1. orthorhombic NbTaC2 in Pmmn: rSCAN density of states within about 0.2 eV of the Fermi level 0.314 states/eV per atom
2. monoclinic Al5CuPt2 in Pm: DFT-r2SCAN density of states within about 0.2 eV of the Fermi level 0.264 states/eV per atom
3. trigonal HgRbCsF6 in P3m1: DFT-r2SCAN (remark: doubtful: the average over energy may be far from the value at the Fermi level itself, and can even change the other way) density of states within about 0.2 eV of the Fermi level 1.073 states/eV per atom
4. Ta2Cu in I4/mmm, on the lattice of Ta2Pt: DFT-r2SCAN density of states within about 0.2 eV of the Fermi level 0.774 states/eV per atom, mean Fermi velocity 4.673 10⁵ m/s
5. orthorhombic NiIrCoAl in Pmmm: DFT-r2SCAN density of states within about 0.2 eV of the Fermi level 0.683 states/eV per atom, mean Fermi velocity 3.627 10⁵ m/s, spin polarisation near the Fermi level -32.32 %, largest spin moment on one atom 1.832 μB
6. MgTiPt6 in P4/mmm: r²SCAN+SOC density of states within about 0.2 eV of the Fermi level 0.638 states/eV per atom
7. RuAu3 in Pm-3m, on the lattice of RuPt3: PBEsol+SOC density of states within about 0.2 eV of the Fermi level 1.084 states/eV per atom, mean Fermi velocity 2.756 10⁵ m/s
8. In3As2 in R-3m, on the lattice of Sc3As2: DFT (LDA) density of states within about 0.2 eV of the Fermi level 0.434 states/eV per atom
9. monoclinic LiSe8 in C2/m: HSE06+D3(BJ) density of states within about 0.2 eV of the Fermi level 0.212 states/eV per atom
10. trigonal InCu2PdCo in P3m1: DFT-r2SCAN (remark: not the ground state) density of states within about 0.2 eV of the Fermi level 0.508 states/eV per atom, spin polarisation near the Fermi level -30.67 %, largest spin moment on one atom 1.949 μB
11. tetragonal In2Ni2Sr in I4/mmm: r²SCAN+rVV10 density of states within about 0.2 eV of the Fermi level 0.665 states/eV per atom
12. BaSrPtGa in R3m, at 2 GPa: MS1 density of states within about 0.2 eV of the Fermi level 0.938 states/eV per atom, mean Fermi velocity 3.112 10⁵ m/s
13. rhombohedral K5NCl2 in R-3m: LAK density of states within about 0.2 eV of the Fermi level 0.499 states/eV per atom
14. rhombohedral TiZrSb2 in R-3m: DFT-r2SCAN density of states within about 0.2 eV of the Fermi level 0.834 states/eV per atom, mean Fermi velocity 3.480 10⁵ m/s, Drude plasma energy (mean over directions) 3.907 eV, Drude plasma energy (in the basal plane) 3.860 eV, Drude plasma energy (along c) 4.000 eV, resistivity times mean free path, ρλ (mean over directions) 13.99 10⁻¹⁶ Ω m²
15. rhombohedral SrAg4P2 in R-3m: DFT-HSE06 density of states within about 0.2 eV of the Fermi level 0.030 states/eV per atom, shear modulus (Hill average) 26.47 GPa, Young's modulus (Hill average) 70.35 GPa, elastic constant C11 128.0 GPa, elastic constant C12 63.33 GPa, elastic constant C13 36.63 GPa
16. monoclinic Nb3TaPN3 in Cm: OFR2 density of states within about 0.2 eV of the Fermi level 0.055 states/eV per atom
17. white tin (Sn): DFT-PBEsol density of states within about 0.2 eV of the Fermi level 0.468 states/eV per atom, mean Fermi velocity 12.80 10⁵ m/s
18. hexagonal Cr3N in P6322: HSEsol density of states within about 0.2 eV of the Fermi level 0.625 states/eV per atom
19. Mg2YPd3 in P4/mmm: DFT-PBEsol density of states within about 0.2 eV of the Fermi level 0.469 states/eV per atom, Drude plasma energy (mean over directions) 5.936 eV, Drude plasma energy (in the basal plane) 5.716 eV, Drude plasma energy (along c) 6.352 eV, resistivity times mean free path, ρλ (mean over directions) 10.45 10⁻¹⁶ Ω m², resistivity times mean free path, ρλ (in the basal plane) 11.44 10⁻¹⁶ Ω m²
20. tetragonal NiYSiN in P4/nmm: DFT-PBEsol density of states within about 0.2 eV of the Fermi level 0.361 states/eV per atom, shear modulus (Hill average) 81.59 GPa, Young's modulus (Hill average) 210.0 GPa, elastic constant C11 215.2 GPa, elastic constant C12 126.0 GPa, elastic constant C13 121.3 GPa
21. Hf2Zr3Ga in P4/mmm: DFT (LDA) density of states within about 0.2 eV of the Fermi level 1.256 states/eV per atom
22. hexagonal SnPd2Zr in P63/mmc: GAM density of states within about 0.2 eV of the Fermi level 0.695 states/eV per atom
23. orthorhombic CuIrHf in Cmcm: r²SCAN+rVV10 density of states within about 0.2 eV of the Fermi level 0.543 states/eV per atom
24. CrCu3 in Pm-3m: optB88-vdW+SOC (remark: not the ground state) density of states within about 0.2 eV of the Fermi level 0.588 states/eV per atom, largest spin moment on one atom 3.409 μB, largest orbital moment on one atom, in size 0.016 μB